Simulation summary

r2SCAN, quasi-harmonic to first order predicts that LiCu3 (space group Pm-3m) has an α$_{V}$/3 at 300 K (r2SCAN) of 18.4 ppm/°C, a mode-averaged Grüneisen parameter at 300 K calculated with the r²SCAN functional of 1.78 and an isochoric temperature derivative of pressure at 300 K from r2SCAN of 5.72 MPa/K. r2SCAN, quasi-harmonic to first order gives La2NiOs3 (space group R-3m) an α$_{V}$/3 at 300 K (r2SCAN) of 8.9 ppm/°C, a linear thermal expansivity α averaged from 300 K to 1000 K using the r2SCAN meta-GGA of 9.1 ppm/°C, a mode-averaged Grüneisen parameter at 300 K calculated with the r²SCAN functional of 1.95 and an isochoric temperature derivative of pressure at 300 K from r2SCAN of 4.29 MPa/K.